Task: estimate the DFT (r2SCAN) result for Y2MnIr3Si4 in P-4m2, No. 115.
Answer: largest spin magnetic moment in an atom-centered sphere 3.30 μ_B

Q: What does DFT (r2SCAN) give for Sc2CoRh in P4/mmm, No. 123?
A: The largest spin magnetic moment in an atom-centered sphere is 1.29 μ_B.

Task: estimate the DFT (r2SCAN) result for K2Ni2HfSe4 in P-1, No. 2.
Answer: largest spin magnetic moment in an atom-centered sphere 0.85 μ_B

Task: estimate the DFT (r2SCAN) result for HfCo4P2 in P42/mnm, No. 136.
Answer: largest spin magnetic moment in an atom-centered sphere 1.13 μ_B, avg. spin splitting (VBM − 1 eV to VBM) 0.027 eV, average spin splitting in the lowest 1 eV of unoccupied states 0.027 eV, maximal spin polarization P of the charge current 0.0 % and stabilization energy of the best altermagnetic state over the best competing magnetic state 8.5 meV per magnetic atom

Q: What does DFT (r2SCAN) give for Ba8Zn2In3 in P2/m, No. 10?
A: The largest spin magnetic moment in an atom-centered sphere is 0.06 μ_B.

Q: What does r2SCAN+U give for NaFeIn2F6 in Fm-3m, No. 225?
A: The largest spin magnetic moment in an atom-centered sphere is 4.09 μ_B.

Task: estimate the DFT (r2SCAN) result for La3ZnSi3 in Imm2, No. 44.
Answer: largest spin magnetic moment in an atom-centered sphere 0.20 μ_B

Task: estimate the DFT (r2SCAN) result for Ti4CrGe3 in I4/mcm, No. 140.
Answer: largest spin magnetic moment in an atom-centered sphere 2.55 μ_B

Task: estimate the DFT (r2SCAN) result for Ce2AlTaN5 in Cmc21, No. 36.
Answer: largest spin magnetic moment in an atom-centered sphere 0.40 μ_B, avg. spin splitting (VBM − 1 eV to VBM) 0.003 eV, average spin splitting in the lowest 1 eV of unoccupied states 0.005 eV and stabilization energy of the best altermagnetic state over the best competing magnetic state -2.7 meV per magnetic atom

Task: estimate the DFT (r2SCAN) result for SnVS2 in R-3m, No. 166.
Answer: largest spin magnetic moment in an atom-centered sphere 1.45 μ_B

Q: What does r2SCAN+U give for Ni2PdF8 in C2/m, No. 12?
A: The largest spin magnetic moment in an atom-centered sphere is 1.72 μ_B.

Task: estimate the DFT (r2SCAN) result for CaFe2Al2C in P4/mmm, No. 123.
Answer: largest spin magnetic moment in an atom-centered sphere 1.83 μ_B and stabilization energy of the best altermagnetic state over the best competing magnetic state -92 meV per magnetic atom

Q: What does r2SCAN+U+rVV10 give for RbTlMnCl4 in P21/m?
A: The largest spin magnetic moment in an atom-centered sphere is 4.28 μ_B.

Q: What does DFT (r2SCAN) give for KFe2S3 in Cmcm, No. 63?
A: The largest spin magnetic moment in an atom-centered sphere is 3.07 μ_B and the stabilization energy of the best altermagnetic state over the best competing magnetic state is -4.0 meV per magnetic atom.

Q: What does DFT (r2SCAN) give for Cr4Rh7Pt in P-1, No. 2?
A: The largest spin magnetic moment in an atom-centered sphere is 2.81 μ_B.

Q: What does DFT (r2SCAN) give for Ti6NiCu in I4/mmm, No. 139?
A: The largest spin magnetic moment in an atom-centered sphere is 0.44 μ_B.

Q: What does DFT (r2SCAN) give for Hf2Cr4Zn3C3 in C2/c, No. 15?
A: The largest spin magnetic moment in an atom-centered sphere is 1.51 μ_B and the stabilization energy of the best altermagnetic state over the best competing magnetic state is -52 meV per magnetic atom.

Q: What does r2SCAN+rVV10 give for Mg5MnSb4 in P3m1, No. 156?
A: The largest spin magnetic moment in an atom-centered sphere is 4.28 μ_B.

Task: estimate the DFT (r2SCAN) result for V5Cr4Al in P4/mmm, No. 123.
Answer: largest spin magnetic moment in an atom-centered sphere 1.70 μ_B

Q: What does r2SCAN+U give for CaLaAgFeO6 in P1, No. 1?
A: The largest spin magnetic moment in an atom-centered sphere is 3.30 μ_B.

Q: What does DFT (r2SCAN) give for CsCrP2S7 in C2, No. 5?
A: The largest spin magnetic moment in an atom-centered sphere is 2.73 μ_B.

Q: What does r2SCAN+U give for ZnMn2F6 in Pnnm, No. 58?
A: The largest spin magnetic moment in an atom-centered sphere is 4.24 μ_B.

Task: estimate the r2SCAN+U result for CaCuP2O7 in P-1, No. 2.
Answer: largest spin magnetic moment in an atom-centered sphere 0.76 μ_B

Task: estimate the r2SCAN+U result for Cu2FeGaO4 in P-3m1, No. 164.
Answer: largest spin magnetic moment in an atom-centered sphere 3.98 μ_B